Ga2Ni3Ge (P-3m1) / DFT-PBEsol (remark: doubtful) / intraband plasma frequency ωp (E ∥ c) 5.594 eV
Ag2Zn2CaBa (P-3m1) / DFT-PBEsol (remark: doubtful) / intraband plasma frequency ωp (E ∥ c) 2.689 eV / ρ0λ along c 30.81 10⁻¹⁶ Ω m²
Ga3Ba2Si (P-6m2) / DFT-PBEsol (remark: doubtful) / intraband plasma frequency ωp (E ∥ c) 1.218 eV / ρ0λ along c 132.6 10⁻¹⁶ Ω m²
La2AuZnSi2 (P-6m2) / DFT-PBEsol (remark: doubtful: two programs disagree under PBEsol) / intraband plasma frequency ωp (E ∥ c) 1.256 eV
ZnRh2Ba (R-3m) / DFT-r2SCAN (remark: doubtful) / intraband plasma frequency ωp (E ∥ c) 1.198 eV
Au2NiSc3 (P4/mmm) / DFT-r2SCAN (remark: doubtful) / intraband plasma frequency ωp (E ∥ c) 4.699 eV
Zn2Cu2ZrSr (P-3m1), with the lattice vectors of SrZrPt2Zn2 / DFT-PBEsol (remark: doubtful) / intraband plasma frequency ωp (E ∥ c) 1.847 eV / ρ0λ along c 51.24 10⁻¹⁶ Ω m²
V2PdN (R-3m) / DFT-PBEsol (remark: doubtful) / intraband plasma frequency ωp (E ∥ c) 3.920 eV / ρ0λ along c 12.43 10⁻¹⁶ Ω m²